Calculated properties

W2TiMoTe8 (P-6m2), neutral tellurium vacancy (VTe) (site 4 of 4), 36-atom cell
functional: r²SCAN-L
density of states N(E) averaged over approximately EF ± 0.4 eV: 0.153 states/eV per atom

TiNb3Mo4 (Pmmm)
functional: PBEsol
density of states N(E) averaged over approximately EF ± 0.4 eV: 0.943 states/eV per atom
Voigt–Reuss–Hill shear modulus: 63.13 GPa
VRH-averaged elastic modulus E: 172.8 GPa
Poisson's ratio (Voigt–Reuss–Hill average): 0.369

Ti6InBi (Pm-3), neutral indium vacancy (VIn), 32-atom cell
functional: HSEsol
density of states N(E) averaged over approximately EF ± 0.4 eV: 1.129 states/eV per atom

auricupride (AuCu3), rhodium incorporated on the copper sublattice (RhCu), 8.33% Rh
functional: HSE06
density of states N(E) averaged over approximately EF ± 0.4 eV: 0.240 states/eV per atom